{"formula": "amorphous In-Ga-Zn-O (In:Ga:Zn = 3:1:1)", "case": "H atom (neighbours Ga at 1.67 Å (which has 4 O), In at 2.03 Å (5 O); nearest O at 2.50 and 2.64 Å) at an O vacancy holding two H (charge +2; as one H on metal and a hydroxyl; the missing O was bonded to 3 In and 1 Ga; nearest metals Ga at 1.7 Å, In at 2.3 Å, In at 2.6 Å, In at 2.9 Å and In at 3.3 Å)", "xc": "r2SCAN", "remark": "such values missed their lab check, which had only other elements; a learned potential made the glass", "quadrupole coupling C_Q of ²H [MHz]": 0.058, "field-gradient asymmetry η": 0.29}
{"formula": "interstitial H in amorphous Sn-Zn oxide (Sn:Zn = 1:2)", "case": "charge -1, as a hydroxyl whose O is bonded to Sn at 2.10 Å, Sn at 2.11 Å, with the next O 2.05 Å from H", "xc": "r2SCAN", "remark": "a learned potential made the glass; this method's wavenumbers just missed their lab check", "harmonic O-H stretch wavenumber [cm-1]": 3503, "O-H bond length [Å]": 0.977, "Bader charge of H [e]": 0.60}
{"formula": "SiCl₃N(CH₃)₂* dissociation into N(CH₃)₂* + SiCl₃* on the silicon-terminated (210) surface of TiSi (b < c < a setting)", "xc": "r2SCAN+rVV10//rev-vdW-DF2", "remark": "the same calculation in rev-vdW-DF2 missed its lab check; only an estimate, as no saddle converged", "activation barrier from the adsorbed reactant [eV]": 1.03, "energy of the transition state relative to the gas-phase reactant [eV]": 0.13}
{"formula": "pair of neutral Ag and Pt atoms in vacuum", "case": "lowest electronic state found, relative to the separate atoms", "xc": "scalar-relativistic PBE0", "remark": "not checked against measurements; lacks spin-orbit coupling, which matters here", "interaction energy (1.8 Å apart) [eV]": 6.182, "interaction energy (2 Å apart) [eV]": 0.937, "interaction energy (2.2 Å apart) [eV]": -1.155, "interaction energy (2.4 Å apart) [eV]": -1.889}